At the MACE-MPA-0 (machine-learned potential) level, Sr2BiNbTe6 [P-3m1, No. 164] (remark: without LO-TO splitting) shows a maximum zone-center phonon frequency (no LO-TO splitting) of 139 cm⁻¹.
At the PBEsol level, ZnFeNiO4 [Imma, No. 74] (remark: doubtful: it includes the strain energy of another functional's geometry) shows a formation energy per atom of -1.24 eV atom⁻¹.